{"compound": "triclinic C9H10Br2N2O3", "space_group": "P-1", "method": "r²SCAN+rVV10", "single-crystal elastic constant C24 [GPa]": 6.8, "single-crystal elastic constant C25 [GPa]": 2.7, "single-crystal elastic constant C26 [GPa]": -1.2, "single-crystal elastic constant C34 [GPa]": 0.5, "single-crystal elastic constant C35 [GPa]": 2.2, "single-crystal elastic constant C36 [GPa]": 1.5}